compound; space group; case; functional; remark; result
ordered ZnSiSb₀.₅As₁.₅; #5; at 600 K; r2SCAN meta-GGA; -; "median free path (heat carriers) 99 nm; median speed (heat carriers) 2.7 km/s; median lifetime (heat carriers) 36 ps"
CuC2S2O6F6; P-1; -; r²SCAN+rVV10; -; "percent change of axes for 1 percent of volume (a) 0.25; percent change of axes for 1 percent of volume (b) 0.40; percent change of axes for 1 percent of volume (c) 0.28"
Sc₂CdS₄; #227; -; r2SCAN meta-GGA; -; "vibrational free energy (50 K) 39 meV/atom; vibrational free energy (100 K) 36 meV/atom; vibrational free energy (200 K) 21 meV/atom; vibrational free energy (298 K) -4 meV/atom; vibrational free energy (600 K) -123 meV/atom; vibrational free energy (1000 K) -339 meV/atom"
zincblende Sn₀.₅Ge₀.₅; -; -; r2SCAN meta-GGA; -; "mean phonon frequency (Sn) 129 cm-1; mean phonon frequency (Ge) 174 cm-1"
ordered Cd₀.₅Zn₀.₅O; #33; -; r2SCAN meta-GGA; -; "largest longitudinal e 1.45 C/m²; largest longitudinal d 23.8 pC/N; largest shear d 32.3 pC/N; size of hydrostatic d 1.5 pC/N; largest longitudinal g 156 mV m/N; largest thickness coupling k2 11.3 %"
LaRhB₂O₆; #148; -; r2SCAN meta-GGA; -; "mean on site force constant (La) 154 N/m; mean on site force constant (Rh) 513 N/m; mean on site force constant (B) 602 N/m; mean on site force constant (O) 332 N/m"
GaAuO₂; #166; -; r2SCAN meta-GGA; -; calculated band gap 0.2 eV
Ti₂Sc₂O₇; #12; at 300 K; r2SCAN meta-GGA; -; "median free path (heat carriers) 44 nm; median speed (heat carriers) 3.7 km/s; median lifetime (heat carriers) 10 ps"
Ca4LaO(BO3)3; Cm; -; r2SCAN meta-GGA; -; "strongest Raman line 345 cm-1; strongest Raman line percent of area 15; strongest Raman line efficiency 14 ×10⁻⁹ per cm per sr; total Raman efficiency 98 ×10⁻⁹ per cm per sr; mean electronic permittivity 3.05"
Ti₂HfN₄; #63; hole carriers; r²SCAN+SOC; The undoped crystal's own electrons and holes change the coefficient by 10 μV/K or more up to 10²¹ per cm³ at 300 K, up to 10²¹ at 600 K and up to 10²¹ at 900 K, and the second set's often at heavier doping and lower temperature too. Those values hang on the overlap, and on giving electrons and holes the same relaxation time. r2SCAN can close a real gap. HSE06 gives these bands no gap; "Seebeck coefficient at 600 K (doping 1e+18 per cm³) 2 μV/K; Seebeck coefficient at 600 K (doping 1e+19 per cm³) 3 μV/K; Seebeck coefficient at 600 K (doping 1e+20 per cm³) 6 μV/K; Seebeck coefficient at 600 K (doping 1e+21 per cm³) 34 μV/K"
BeZn₃Te₄; #121; negative charge carriers (e⁻); r²SCAN+SOC; -; "highest power factor over relaxation time (300 K) 20 ×10¹⁰ W/(m K² s); highest power factor over relaxation time (600 K) 69 ×10¹⁰ W/(m K² s); highest power factor over relaxation time (900 K) 120 ×10¹⁰ W/(m K² s)"
rocksalt lead polonide; -; negative charge carriers (e⁻); r²SCAN+SOC; The undoped crystal's own electrons and holes change the coefficient by 10 μV/K or more up to 10²⁰ per cm³ at 300 K, up to 10²⁰ at 600 K and up to 10²⁰ at 900 K, and the second set's often at heavier doping and lower temperature too. Those values, of which some even have their sign reversed, hang on the overlap, and on giving electrons and holes the same relaxation time. r2SCAN can close a real gap. HSE06 gives these bands no gap; "Seebeck coefficient at 900 K (doping 1e+18 per cm³) 35 μV/K; Seebeck coefficient at 900 K (doping 1e+19 per cm³) 29 μV/K; Seebeck coefficient at 900 K (doping 1e+20 per cm³) -27 μV/K; Seebeck coefficient at 900 K (doping 1e+21 per cm³) -79 μV/K"
GaCd₂AgTe₄; #121; hole carriers; HSE06+SOC; -; "Seebeck coefficient at 900 K (doping 1e+18 per cm³) 616 μV/K; Seebeck coefficient at 900 K (doping 1e+19 per cm³) 420 μV/K; Seebeck coefficient at 900 K (doping 1e+20 per cm³) 231 μV/K; Seebeck coefficient at 900 K (doping 1e+21 per cm³) 86 μV/K"
cubic LaAlO3; Pm-3m; -; r2SCAN meta-GGA; has imaginary modes; "most imaginary phonon frequency -106 cm-1; highest phonon frequency 787 cm-1; highest longitudinal phonon frequency at gamma 741 cm-1"
SrAg6F8; R-3; electrons; r²SCAN+SOC; The undoped crystal's own electrons and holes change the coefficient by 10 μV/K or more up to 10¹⁸ per cm³ at 900 K, and the second set's often at heavier doping and lower temperature too. Those values hang on the gap, and on giving electrons and holes the same relaxation time. r2SCAN usually makes a gap too narrow. HSE06 gives these bands a gap of 2.39 eV; "Seebeck coefficient at 300 K (doping 1e+18 per cm³) -432 μV/K; Seebeck coefficient at 300 K (doping 1e+19 per cm³) -239 μV/K; Seebeck coefficient at 300 K (doping 1e+20 per cm³) -84 μV/K"
C₇H₆CuN₄; #63; -; r²SCAN+rVV10; -; "vibrational free energy (50 K) 197 meV/atom; vibrational free energy (100 K) 196 meV/atom; vibrational free energy (200 K) 192 meV/atom; vibrational free energy (298 K) 184 meV/atom; vibrational free energy (600 K) 140 meV/atom; vibrational free energy (1000 K) 44 meV/atom"
InScBi₂O₆; #146; -; r2SCAN meta-GGA; -; "vibrational free energy (50 K) 53 meV/atom; vibrational free energy (100 K) 51 meV/atom; vibrational free energy (200 K) 38 meV/atom; vibrational free energy (298 K) 17 meV/atom; vibrational free energy (600 K) -86 meV/atom; vibrational free energy (1000 K) -280 meV/atom"
WMo3Se8; P-6m2; -; r2SCAN meta-GGA; -; "powder d 4.14 pm/V; largest d with pump and harmonic polarised alike 6.00 pm/V; Miller ratio 0.003 pm/V"
ZrGe2O6; P-31m; at 300 K; r2SCAN meta-GGA; -; "lattice thermal conductivity 17 W/(m K); isotopically pure lattice thermal conductivity 18 W/(m K); lattice thermal conductivity in 100 nm grains 10 W/(m K); lattice thermal diffusivity 6.1 mm²/s; isochoric heat capacity 2.83 MJ/(m³ K); heat capacity weighted anharmonic linewidth percent of frequency 1.2"
AlAgSiSe₄; #82; negative charge carriers (e⁻); r²SCAN+SOC; -; "highest power factor over relaxation time (300 K) 7.9 ×10¹⁰ W/(m K² s); highest power factor over relaxation time (600 K) 26 ×10¹⁰ W/(m K² s); highest power factor over relaxation time (900 K) 44 ×10¹⁰ W/(m K² s)"
Bi2IrO6; Pc; -; r2SCAN meta-GGA; -; "rms displacement at 298 K (O, a) 0.096 Å; rms displacement at 298 K (O, b) 0.087 Å; rms displacement at 298 K (O, c) 0.092 Å"
BiIrP; #14; negative charge carriers (e⁻); r²SCAN+SOC; The undoped crystal's own electrons and holes change the coefficient by 10 μV/K or more up to 10¹⁸ per cm³ at 300 K, up to 10¹⁹ at 600 K and up to 10²⁰ at 900 K, and the second set's often at heavier doping and lower temperature too. Those values, of which some even have their sign reversed, hang on the gap, and on giving electrons and holes the same relaxation time. r2SCAN usually makes a gap too narrow. HSE06 gives these bands a gap of 0.44 eV; "Seebeck coefficient at 300 K (doping 1e+18 per cm³) -390 μV/K; Seebeck coefficient at 300 K (doping 1e+19 per cm³) -296 μV/K; Seebeck coefficient at 300 K (doping 1e+20 per cm³) -112 μV/K; Seebeck coefficient at 300 K (doping 1e+21 per cm³) -39 μV/K"
Ta2PdSe2S4; C2/m; -; HSE06+SOC; -; "undoped Seebeck coefficient with scattering by density of states (300 K) 76 μV/K; undoped Seebeck coefficient with scattering by density of states (600 K) 67 μV/K; undoped Seebeck coefficient with scattering by density of states (900 K) 62 μV/K"
LiAlSiO4·H2O; Pna21; -; r2SCAN meta-GGA; -; "rms displacement at 298 K (H, a) 0.236 Å; rms displacement at 298 K (H, b) 0.241 Å; rms displacement at 298 K (H, c) 0.287 Å; rms displacement at 298 K (Si, a) 0.075 Å; rms displacement at 298 K (Si, b) 0.073 Å; rms displacement at 298 K (Si, c) 0.070 Å"